First-principles data

| Crystal | Space group | Theory | Remark | Change in total magnetic moment of the cell on removing one Li atom [μ_B] |
|---|---|---|---|---|
| Li3Nd2(BO3)3 | P21/c | r²SCAN | 4f moments left out | 0.00 |